According to DFT-r2SCAN, Ba3B6O11(OH)2 [Pc, No. 7] has an index of refraction (polarization at polar angle 31° from z, azimuth 180° from x) of 1.674, a refractive index n_b (E ∥ b) of 1.684 and an index of refraction (polarization at polar angle 59° from z, azimuth 0° from x) of 1.687. According to DFT-r2SCAN, kilchoanite (tricalcium disilicate) has a refractive index for light polarized along the a axis of 1.678, a refractive index n_b (E ∥ b) of 1.675 and an index of refraction for c-polarized light of 1.674. As measured, Ca3Si2O7 (Ima2) has a refractive index of 1.647 (kilchoanite, at 589 nm, least principal value) and a refractive index of 1.65 (kilchoanite, at 589 nm, greatest principal value). According to DFT-r2SCAN, Pb7Br2F12 [P-6, No. 174] has a n (E ⊥ c) of 1.946 and an index of refraction for c-polarized light of 2.004. According to DFT-r2SCAN, La6Al2GeS14 [P3, No. 143] has a n (E ⊥ c) of 2.518 and an index of refraction for c-polarized light of 2.473. At the DFT-r2SCAN level, alpha-sodium disulfide shows a n (E ⊥ c) of 1.715 and an index of refraction for c-polarized light of 2.133. At the DFT-r2SCAN level, MgAl2Te4 [I-42m, No. 121] shows a n (E ⊥ c) of 2.554 and an index of refraction for c-polarized light of 2.478. According to DFT-r2SCAN, Zn4TeSe2S [I-42m] has a n (E ⊥ c) of 2.562 and an index of refraction for c-polarized light of 2.574. According to r2SCAN and r2SCAN+rVV10, Ba2BiInS5 [Cmc2_1, No. 36] has a refractive index for light polarized along the a axis of 2.642, a refractive index n_b (E ∥ b) of 2.448 and an index of refraction for c-polarized light of 2.405.